Relaxed structures from a DFT study of a P vacancy near the interface of Al2O3 on In-terminated InP(001)

They can include metastable forms and reference structures, such as a clean host or a free molecule. Learned potentials proposed many of the starting structures, and made any amorphous part.

A periodic cell (Al58H2In56O98P47, charge +3), relaxed in HSE06:
261
Lattice="11.8136 0 0 0 11.8136 0 0.3338 0.4991 31.6408" pbc="T T T"
In 6.437 5.6 0.007
O 7.517 10.606 0.015
In 11.6 6.185 0.139
In 8.972 3.004 0.173
In 2.675 3.183 0.162
In 5.937 0.061 0.322
In 8.794 9.104 0.566
In 2.892 9.129 0.932
P 4.462 4.654 1.494
P 7.368 1.704 1.673
P 10.288 4.605 1.684
P 7.285 7.409 1.729
P 10.492 10.677 1.675
P 1.466 1.639 1.807
P 1.379 7.4 1.821
P 4.503 10.648 2.026
In 8.91 0.19 3.093
In 5.821 3.193 3.066
In 11.784 3.165 3.118
In 3.116 6.064 3.125
In 8.84 6.048 3.16
In 11.775 9.113 3.155
In 5.956 8.965 3.262
In 2.911 0.284 3.36
P 1.568 4.57 4.611
P 4.486 1.737 4.729
P 10.36 1.691 4.686
P 7.307 4.641 4.663
P 4.415 7.572 4.745
P 10.299 7.576 4.66
P 1.46 10.509 4.743
P 7.458 10.525 4.658
In 8.498 2.82 5.849
In 0.396 6.437 5.776
In 5.928 0.154 6.128
In 11.793 0.181 6.18
In 3.01 3.183 6.201
In 5.885 6.096 6.201
In 2.977 9.094 6.2
In 8.907 9.096 6.177
P 1.516 1.662 7.634
P 7.379 7.627 7.633
P 7.364 1.635 7.721
P 4.446 4.643 7.697
P 1.502 7.596 7.705
P 10.351 10.543 7.681
P 4.458 10.552 7.665
In 3.006 0.193 9.171
In 8.893 0.173 9.171
In 5.896 3.169 9.164
In 3.01 6.121 9.164
In 5.904 9.105 9.178
In 11.827 9.105 9.155
In 0.36 2.834 9.507
In 8.563 6.47 9.494
P 4.447 1.702 10.645
P 4.468 7.585 10.645
P 1.486 10.562 10.633
P 10.333 1.655 10.688
P 7.394 4.619 10.665
P 1.508 4.71 10.673
P 10.414 7.622 10.689
P 7.41 10.547 10.65
In 5.964 0.255 12.134
In 2.953 9.057 12.094
In 3.003 3.193 12.155
In 8.93 3.217 12.181
In 5.935 6.147 12.203
In 11.833 6.12 12.245
In 8.88 9.105 12.18
In 11.854 11.991 12.221
P 4.448 10.54 13.482
P 1.482 1.771 13.598
P 7.438 1.756 13.583
P 4.465 4.65 13.619
P 1.504 7.64 13.641
P 10.381 4.639 13.685
P 7.474 7.58 13.651
P 10.333 10.545 13.656
In 3.028 0.247 14.939
In 5.977 9.181 14.996
In 8.898 0.302 15.112
In 5.937 3.175 15.12
In 2.987 6.126 15.093
In 11.843 3.185 15.229
In 8.932 6.09 15.223
In 11.765 9.032 15.173
P 4.599 7.597 16.447
P 1.406 10.75 16.385
P 4.63 1.468 16.463
P 7.273 10.765 16.484
P 1.56 4.701 16.614
P 10.397 1.647 16.672
P 7.413 4.589 16.657
P 10.48 7.459 16.756
In 2.96 9.122 17.473
In 8.809 9.123 17.582
In 3.043 2.931 17.683
In 6.306 6.452 17.992
In 0.322 0.438 18.215
In 8.828 2.985 18.194
O 1.462 7.971 18.358
In 6.04 0.345 18.505
In 0.49 6.172 18.506
O 7.267 8.133 18.611
O 1.488 2.045 18.782
O 7.77 1.399 19.148
O 4.427 3.327 19.155
H 9.608 4.092 19.259
O 2.663 10.15 19.305
O 8.61 10.237 19.377
O 4.292 0.691 19.742
O 3.359 6.002 19.672
Al 1.285 9.005 19.762
O 5.622 10.277 19.812
O 0.686 4.603 19.919
Al 7.119 9.309 19.949
Al 4.567 4.825 20.011
O 6.044 5.829 19.97
O 11.391 9.345 20.006
O 11.512 11.791 20.111
Al 1.098 2.921 20.255
Al 3.95 10.858 20.329
Al 10.08 10.664 20.357
O 11.71 6.949 20.631
Al 4.354 2.235 20.752
Al 7.944 1.413 20.97
O 11.375 2.474 20.991
O 6.227 2.165 21.117
O 2.246 8.333 21.097
O 2.577 2.944 21.231
Al 3.063 6.815 21.15
O 9.502 0.449 21.348
Al 0.425 5.502 21.409
O 7.129 8.238 21.403
Al 6.177 6.715 21.545
Al 10.934 8.341 21.513
O 4.739 4.009 21.586
O 9.534 9.554 21.638
O 8.506 3.063 21.676
Al 11.331 0.82 21.829
O 3.149 10.656 21.979
Al 10.228 3.264 22.123
Al 6.666 3.669 22.112
O 2.089 5.657 22.136
O 4.519 6.924 22.143
O 7.277 11.947 22.139
O 4.247 1.162 22.329
O 10.902 4.888 22.399
O 1.207 0.913 22.543
O 6.91 5.435 22.54
Al 3.039 4.084 22.602
O 9.827 7.384 22.644
Al 2.133 9.265 22.621
Al 8.436 8.569 22.71
O 0.317 9.062 22.678
Al 5.924 1.073 22.794
Al 8.914 11.504 23.026
Al 2.818 12.142 22.991
O 10.807 11.467 23.232
O 10.933 2.278 23.421
O 6.477 2.674 23.558
Al 10.241 6.022 23.649
O 1.572 3.735 23.766
O 2.86 8.116 23.785
O 4.125 4.783 23.851
O 8.498 9.972 23.896
Al 1 2.045 23.953
Al 3.786 6.584 23.954
Al 11.748 10.226 23.977
O 7.56 7.695 24.058
O 8.769 1.105 24.171
Al 7.284 5.979 24.22
O 1.766 10.352 24.22
O 8.934 5.168 24.439
O 2.742 1.275 24.519
O 6.087 0.443 24.557
O 11.71 6.37 24.587
Al 7.267 1.742 24.798
Al 1.157 5.104 24.878
O 5.234 6.812 24.943
Al 10.242 1.623 25.09
Al 2.388 9.004 25.242
Al 8.15 8.946 25.334
O 12.021 1.445 25.414
Al 5.001 4.721 25.395
O 6.767 4.788 25.421
O 2.605 5.933 25.399
O 10.98 9.557 25.411
O 6.332 9.584 25.653
O 9.432 7.568 25.772
Al 8.477 4.105 25.895
Al 11.37 7.777 25.872
Al 3.623 1.512 26.034
O 10.159 3.301 25.957
Al 5.984 11.274 26.012
O 4.524 3.099 26.123
Al 5.39 8.165 26.095
O 7.753 2.484 26.271
O 1.251 8.332 26.374
O 3.725 8.815 26.353
O 9.698 0.446 26.501
O 0.999 4.317 26.475
O 4.498 11.916 26.71
Al 10.275 10.502 26.889
Al 0.695 1.011 27.01
O 8.614 9.681 26.955
Al 2.617 5.129 27.129
O 4.506 5.42 27.081
Al 11.36 3.601 27.23
O 11.135 6.529 27.179
Al 9.38 6.591 27.231
O 12.045 11.196 27.228
O 2.327 1.535 27.285
O 6.595 7.53 27.329
O 8.68 5.003 27.442
O 6.843 12.071 27.377
Al 8.365 1.213 27.57
Al 2.618 8.154 27.747
Al 4.792 3.736 27.877
O 11.478 2.018 28.068
O 1.996 6.477 28.113
Al 5.582 6.366 28.31
Al 7.835 8.751 28.322
O 3.048 3.87 28.392
O 10.886 9.369 28.394
Al 5.303 0.505 28.462
Al 0.343 6.127 28.513
O 4.239 7.715 28.524
O 4.83 2.179 28.603
O 6.208 4.636 28.627
O 8.955 7.379 28.703
O 8.711 2.618 28.757
O 11.639 4.454 28.812
O 2.006 9.587 28.836
Al 0.398 10.41 28.765
Al 3.014 2.01 28.899
Al 7.927 4.19 28.892
O 6.466 9.711 29.008
O 9.029 12.018 29.03
O 3.633 12.027 29.28
Al 10.421 1.265 29.358
Al 5.265 8.602 29.65
Al 10.186 8.306 29.687
O 11.643 7.113 29.794
Al 7.752 10.994 29.85
O 8.735 9.459 29.893
Al 3.022 10.572 29.924
O 11.663 11.758 29.851
O 6.327 12.159 29.938
O 6.073 7.054 30
Al 0.481 3.474 30.141
O 1.719 2.199 30.154
O 8.103 4.742 30.628
O 10.843 2.467 30.732
O 4.196 9.476 30.694
H 4.301 2.887 30.937
O 1.215 4.691 31.215
O 2.076 10.881 31.375
O 10.449 8.239 31.487
In 0.743 0.636 31.62

A periodic cell (Al58H2In56O98P47, charge +2, net moment 1 μB), relaxed in HSE06:
261
Lattice="11.8136 0 0 0 11.8136 0 0.3338 0.4991 31.6408" pbc="T T T"
In 0.407 0.137 0
In 6.43 5.613 0.028
O 7.536 10.612 0.015
In 8.971 3.019 0.192
In 2.681 3.213 0.194
In 11.59 6.2 0.157
In 5.955 0.062 0.341
In 8.81 9.124 0.607
In 2.892 9.135 0.947
P 4.467 4.665 1.53
P 7.373 1.713 1.688
P 10.289 4.616 1.7
P 7.294 7.419 1.741
P 10.501 10.693 1.716
P 1.469 1.652 1.814
P 1.378 7.408 1.831
P 4.508 10.653 2.033
In 8.914 0.215 3.137
In 5.838 3.2 3.104
In 11.787 3.17 3.148
In 3.097 6.072 3.164
In 8.84 6.056 3.193
In 11.784 9.112 3.193
In 5.958 8.971 3.283
In 2.916 0.295 3.372
P 1.551 4.582 4.643
P 4.487 1.743 4.744
P 10.357 1.713 4.715
P 7.323 4.644 4.691
P 10.305 7.578 4.679
P 7.46 10.531 4.672
P 4.419 7.577 4.757
P 1.47 10.521 4.756
In 0.312 6.368 5.891
In 8.588 2.922 5.973
In 5.934 0.165 6.145
In 11.803 0.199 6.197
In 3.002 3.185 6.22
In 5.908 6.118 6.22
In 2.984 9.1 6.215
In 8.893 9.082 6.197
P 7.368 1.638 7.729
P 1.488 1.698 7.653
P 4.457 4.646 7.7
P 1.513 7.606 7.712
P 7.428 7.585 7.663
P 10.357 10.541 7.682
P 4.47 10.553 7.684
In 2.986 0.216 9.165
In 8.899 0.179 9.175
In 5.915 3.176 9.182
In 3.008 6.119 9.168
In 8.864 6.161 9.212
In 5.945 9.069 9.171
In 11.822 9.089 9.171
In 0.171 3.026 9.347
P 4.447 1.701 10.639
P 7.425 4.64 10.631
P 4.475 7.586 10.639
P 10.393 7.585 10.649
P 7.414 10.543 10.644
P 1.488 10.565 10.627
P 10.342 1.671 10.669
P 1.499 4.704 10.658
In 5.964 0.251 12.118
In 2.985 3.189 12.124
In 8.911 3.211 12.143
In 2.956 9.057 12.079
In 8.883 9.063 12.13
In 11.853 0.195 12.187
In 5.969 6.143 12.155
In 11.837 6.138 12.203
P 4.449 10.538 13.477
P 1.482 1.769 13.591
P 7.438 1.75 13.575
P 4.472 4.65 13.583
P 1.507 7.639 13.632
P 7.477 7.575 13.642
P 10.329 10.534 13.616
P 10.382 4.638 13.651
In 3.024 0.243 14.927
In 5.978 9.171 14.979
In 8.902 0.284 15.081
In 5.929 3.174 15.091
In 2.996 6.117 15.062
In 11.76 9.037 15.141
In 11.835 3.19 15.198
In 8.938 6.078 15.194
P 4.596 7.59 16.438
P 1.401 10.746 16.38
P 4.628 1.47 16.454
P 7.274 10.758 16.473
P 10.392 1.644 16.649
P 7.41 4.583 16.641
P 1.56 4.698 16.595
P 10.48 7.455 16.738
In 2.953 9.114 17.459
In 8.806 9.114 17.567
In 3.038 2.932 17.67
In 6.306 6.445 17.978
In 0.311 0.445 18.196
In 8.82 2.976 18.168
O 1.465 7.96 18.362
In 6.036 0.342 18.482
In 0.475 6.167 18.477
O 7.271 8.121 18.609
O 1.487 2.042 18.779
O 7.762 1.395 19.143
O 4.418 3.321 19.154
H 9.602 4.064 19.255
O 2.668 10.138 19.303
O 8.614 10.226 19.371
O 4.296 0.683 19.744
O 3.361 5.999 19.673
Al 1.289 8.998 19.759
O 5.623 10.267 19.811
O 0.681 4.605 19.909
Al 7.121 9.301 19.939
Al 4.568 4.821 20.006
O 6.044 5.824 19.966
O 11.398 9.348 20.013
O 11.506 11.794 20.099
Al 1.096 2.924 20.246
Al 10.08 10.66 20.349
Al 3.953 10.85 20.323
O 11.702 6.95 20.631
Al 4.351 2.231 20.746
Al 7.941 1.413 20.962
O 11.378 2.473 20.994
O 6.225 2.166 21.117
Al 3.062 6.811 21.148
O 2.244 8.329 21.101
O 2.573 2.943 21.23
O 9.5 0.448 21.344
Al 0.42 5.502 21.399
O 7.13 8.234 21.401
Al 6.175 6.712 21.539
Al 10.935 8.341 21.514
O 4.736 4.009 21.585
O 9.534 9.554 21.637
O 8.505 3.061 21.678
Al 11.333 0.814 21.816
O 3.149 10.655 21.979
Al 10.228 3.261 22.123
Al 6.665 3.668 22.11
O 2.084 5.654 22.133
O 4.517 6.923 22.142
O 7.276 11.949 22.139
O 4.245 1.165 22.331
O 10.9 4.887 22.396
O 1.204 0.91 22.543
O 6.907 5.435 22.54
Al 3.036 4.082 22.599
O 9.825 7.385 22.647
Al 2.131 9.264 22.622
Al 8.434 8.568 22.708
O 0.316 9.058 22.684
Al 5.923 1.075 22.791
Al 8.915 11.504 23.021
Al 2.817 12.143 22.989
O 10.808 11.465 23.225
O 10.932 2.284 23.428
O 6.476 2.675 23.557
Al 10.24 6.02 23.647
O 1.572 3.732 23.767
O 2.859 8.116 23.787
O 4.123 4.783 23.851
O 8.497 9.973 23.893
Al 0.994 2.043 23.952
Al 3.785 6.584 23.953
Al 11.746 10.226 23.979
O 7.559 7.696 24.059
O 8.771 1.104 24.168
Al 7.28 5.98 24.22
O 1.764 10.35 24.222
O 8.93 5.17 24.44
O 2.74 1.272 24.521
O 6.088 0.443 24.558
O 11.706 6.368 24.59
Al 7.269 1.741 24.794
Al 1.154 5.101 24.878
O 5.231 6.816 24.942
Al 10.24 1.626 25.093
Al 2.385 9.002 25.244
Al 8.148 8.949 25.334
O 12.019 1.44 25.414
Al 4.996 4.719 25.397
O 6.762 4.789 25.42
O 2.601 5.933 25.399
O 10.977 9.559 25.413
O 6.328 9.587 25.653
O 9.43 7.57 25.775
Al 8.473 4.107 25.899
Al 11.365 7.776 25.875
Al 3.619 1.511 26.038
O 10.157 3.304 25.961
Al 5.984 11.277 26.017
O 4.521 3.098 26.124
Al 5.387 8.167 26.097
O 7.753 2.485 26.265
O 1.246 8.332 26.375
O 3.721 8.814 26.356
O 9.693 0.447 26.5
O 0.995 4.315 26.474
O 4.497 11.917 26.713
Al 10.272 10.504 26.893
Al 0.691 1.011 27.013
O 8.61 9.684 26.953
Al 2.61 5.131 27.132
O 4.5 5.422 27.081
Al 11.358 3.601 27.236
O 11.132 6.529 27.184
Al 9.376 6.594 27.235
O 12.041 11.197 27.235
O 2.324 1.534 27.289
O 6.587 7.531 27.331
O 8.672 5.008 27.444
O 6.842 12.076 27.383
Al 8.364 1.22 27.575
Al 2.613 8.156 27.753
Al 4.785 3.737 27.88
O 11.468 2.014 28.065
O 1.987 6.479 28.116
Al 5.575 6.369 28.316
Al 7.828 8.758 28.327
O 3.041 3.87 28.388
O 10.883 9.37 28.396
Al 5.302 0.505 28.474
Al 0.334 6.128 28.525
O 4.232 7.714 28.53
O 4.825 2.179 28.606
O 6.199 4.639 28.629
O 8.948 7.382 28.704
O 8.691 2.626 28.754
O 11.642 4.451 28.816
O 2.002 9.589 28.84
Al 0.393 10.412 28.774
Al 3.007 2.012 28.909
Al 7.918 4.198 28.902
O 6.451 9.716 29.002
O 9.032 12.026 29.032
O 3.632 12.026 29.284
Al 10.429 1.264 29.37
Al 10.175 8.316 29.692
Al 5.259 8.603 29.655
O 11.621 7.106 29.805
O 8.723 9.463 29.879
Al 3.019 10.573 29.934
Al 7.755 10.999 29.856
O 11.662 11.757 29.863
O 6.329 12.161 29.95
O 6.069 7.056 30.006
O 1.706 2.193 30.15
Al 0.483 3.478 30.157
O 8.096 4.75 30.636
O 10.836 2.475 30.735
O 4.19 9.474 30.7
H 4.274 2.936 30.909
O 1.216 4.7 31.22
O 2.073 10.882 31.381
O 10.457 8.277 31.485

A periodic cell (Al58H2In56O98P47, charge +1), relaxed in HSE06:
261
Lattice="11.8136 0 0 0 11.8136 0 0.3338 0.4991 31.6408" pbc="T T T"
In 6.441 5.734 0.005
In 0.522 0.168 0.061
In 8.984 3.073 0.134
O 7.877 10.849 0.104
In 2.737 3.326 0.233
In 11.484 6.351 0.174
In 6.085 0.062 0.437
In 8.938 9.278 0.916
In 2.946 9.126 0.985
P 4.545 4.743 1.574
P 7.436 1.799 1.724
P 10.29 4.67 1.69
P 1.528 1.739 1.848
P 7.336 7.512 1.774
P 1.36 7.454 1.85
P 10.625 10.862 1.906
P 4.557 10.668 2.047
In 11.781 3.206 3.195
In 5.939 3.289 3.18
In 3.104 6.111 3.172
In 8.83 6.076 3.242
In 8.977 0.408 3.3
In 0.055 9.175 3.294
In 2.98 0.358 3.386
In 5.995 9.025 3.357
P 1.587 4.612 4.653
P 10.335 7.622 4.689
P 7.516 10.597 4.702
P 4.548 1.796 4.754
P 7.423 4.654 4.796
P 4.418 7.625 4.764
P 1.542 10.605 4.807
P 10.329 1.945 4.9
In 0.352 6.413 5.877
In 6.038 0.274 6.177
In 11.799 0.287 6.182
In 3.052 3.223 6.235
In 5.943 6.167 6.191
In 8.91 9.105 6.23
In 3.038 9.161 6.257
In 8.971 3.502 6.537
P 1.55 1.698 7.653
P 7.475 1.742 7.709
P 4.522 4.661 7.703
P 1.555 7.631 7.709
P 7.467 7.574 7.669
P 4.564 10.592 7.688
P 10.398 10.572 7.68
In 8.984 5.807 8.832
In 8.895 0.201 9.147
In 3.041 6.109 9.144
In 3.02 0.182 9.164
In 5.954 3.139 9.199
In 5.995 9.049 9.164
In 11.801 9.049 9.169
In 0.243 2.944 9.388
P 10.33 7.422 10.475
P 4.457 1.678 10.644
P 1.524 4.693 10.639
P 7.466 4.653 10.581
P 4.495 7.58 10.627
P 1.491 10.533 10.609
P 7.451 10.529 10.634
P 10.36 1.647 10.679
In 8.915 8.953 12.02
In 5.984 0.221 12.101
In 2.999 3.17 12.116
In 8.905 3.213 12.107
In 6.006 6.118 12.104
In 11.81 6.134 12.127
In 2.962 9.033 12.06
In 11.865 11.97 12.179
P 4.457 10.513 13.464
P 1.492 1.742 13.582
P 7.453 1.73 13.554
P 4.496 4.634 13.558
P 10.395 4.622 13.623
P 7.497 7.547 13.614
P 1.498 7.602 13.593
P 10.327 10.457 13.554
In 5.992 9.137 14.947
In 3.033 12.028 14.913
In 2.996 6.087 15.026
In 8.91 12.04 15.023
In 5.939 3.146 15.07
In 11.762 9.002 15.109
In 11.833 3.167 15.171
In 8.95 6.052 15.168
P 4.628 1.45 16.448
P 4.598 7.56 16.412
P 1.401 10.715 16.36
P 7.274 10.733 16.445
P 10.386 1.602 16.609
P 7.418 4.557 16.624
P 1.562 4.672 16.577
P 10.487 7.428 16.723
In 2.957 9.086 17.439
In 8.802 9.086 17.533
In 3.031 2.907 17.663
In 6.302 6.411 17.961
In 8.815 2.93 18.137
In 0.303 0.422 18.165
O 1.472 7.934 18.349
In 6.026 0.317 18.467
In 0.491 6.138 18.467
O 7.269 8.091 18.582
O 1.474 2.018 18.77
O 7.741 1.375 19.139
O 4.401 3.298 19.156
H 9.608 3.99 19.243
O 2.678 10.109 19.289
O 8.607 10.205 19.337
O 3.319 5.963 19.673
Al 1.296 8.978 19.742
O 4.293 0.661 19.751
O 5.622 10.246 19.792
O 0.653 4.572 19.905
Al 7.118 9.273 19.909
Al 4.541 4.8 20.006
O 6.014 5.806 19.953
O 11.409 9.332 19.997
O 11.49 11.779 20.073
Al 1.081 2.895 20.241
Al 10.07 10.634 20.321
Al 3.951 10.825 20.318
O 11.693 6.923 20.612
Al 4.341 2.209 20.75
Al 7.918 1.403 20.958
O 11.369 2.447 21.009
O 6.21 2.164 21.12
O 2.23 8.306 21.094
O 2.553 2.91 21.227
Al 3.03 6.778 21.15
O 9.482 0.426 21.327
Al 0.387 5.473 21.393
O 7.112 8.209 21.371
Al 6.149 6.692 21.529
Al 10.931 8.316 21.493
O 4.702 3.992 21.589
O 9.526 9.51 21.586
O 8.491 3.041 21.687
Al 11.329 0.776 21.79
O 3.138 10.63 21.973
Al 10.213 3.235 22.136
Al 6.651 3.654 22.122
O 2.05 5.621 22.132
O 4.489 6.881 22.132
O 7.26 11.949 22.146
O 4.235 1.143 22.342
O 10.868 4.869 22.399
O 1.195 0.887 22.547
O 6.87 5.421 22.543
Al 3.012 4.055 22.595
O 9.822 7.366 22.628
Al 2.117 9.237 22.618
Al 8.428 8.547 22.671
O 0.3 9.032 22.676
Al 5.907 1.054 22.821
Al 8.906 11.51 23.011
Al 2.807 12.111 22.997
O 10.802 11.442 23.19
O 10.921 2.288 23.455
O 6.452 2.658 23.568
Al 10.191 6.005 23.65
O 1.56 3.705 23.77
O 2.842 8.085 23.778
O 8.499 9.965 23.843
O 4.092 4.734 23.873
Al 0.975 2.021 23.953
Al 3.769 6.546 23.973
O 7.557 7.695 24.019
Al 11.727 10.205 23.968
O 8.772 1.098 24.165
Al 7.171 6.004 24.241
O 1.745 10.314 24.22
O 8.869 5.187 24.449
O 2.738 1.208 24.544
O 6.096 0.428 24.596
O 11.66 6.342 24.602
Al 7.272 1.732 24.801
Al 1.129 5.089 24.871
O 5.261 6.833 24.866
Al 10.224 1.648 25.115
Al 2.356 8.956 25.24
Al 8.129 8.955 25.284
O 12.009 1.429 25.419
Al 4.973 4.563 25.395
O 6.716 4.759 25.418
O 2.562 5.941 25.389
O 10.955 9.566 25.413
O 6.319 9.572 25.593
O 9.396 7.593 25.758
Al 8.449 4.137 25.909
Al 11.314 7.762 25.872
O 10.149 3.329 25.995
Al 5.366 8.165 26.048
Al 3.644 1.398 26.061
O 4.549 2.974 26.141
Al 6.041 11.249 26.073
O 7.769 2.5 26.245
O 1.201 8.313 26.378
O 3.686 8.748 26.356
O 9.685 0.479 26.509
O 0.99 4.287 26.46
O 4.534 11.832 26.757
O 8.552 9.732 26.889
Al 10.229 10.528 26.881
Al 0.71 0.985 27
O 4.451 5.332 27.022
Al 2.569 5.093 27.148
O 11.049 6.551 27.211
Al 9.285 6.66 27.245
O 12.021 11.187 27.247
O 2.35 1.442 27.311
Al 11.367 3.602 27.251
O 6.515 7.469 27.259
O 8.597 5.066 27.446
O 6.898 12.095 27.428
Al 8.382 1.307 27.602
Al 2.558 8.093 27.743
Al 4.765 3.656 27.898
O 11.512 2.01 28.06
O 1.887 6.435 28.118
Al 7.629 8.877 28.249
Al 5.508 6.338 28.27
O 3.026 3.8 28.379
O 10.781 9.444 28.425
O 4.116 7.561 28.544
Al 5.352 12.188 28.54
O 4.848 2.092 28.642
Al 12.046 6.15 28.566
O 6.071 9.702 28.646
O 6.113 4.642 28.653
O 8.809 7.493 28.668
O 8.521 2.701 28.766
O 11.644 4.445 28.83
Al 0.377 10.382 28.776
Al 3.031 1.931 28.935
Al 7.84 4.274 28.911
O 1.966 9.539 28.856
O 9.182 12.156 29.058
O 3.656 11.96 29.34
Al 10.64 1.236 29.424
Al 5.142 8.568 29.566
Al 9.98 8.43 29.678
O 11.43 7.115 29.827
O 8.453 9.563 29.759
O 6.068 7.1 29.949
O 11.772 11.726 29.915
Al 2.993 10.517 29.962
Al 8.007 11.225 29.985
O 6.415 12.055 30.038
O 1.722 2.164 30.164
Al 0.553 3.51 30.176
O 8.089 4.846 30.63
O 10.891 2.505 30.732
O 4.139 9.386 30.712
H 4.278 3.043 30.895
O 1.267 4.741 31.216
O 10.381 8.508 31.433
O 2.104 10.864 31.437
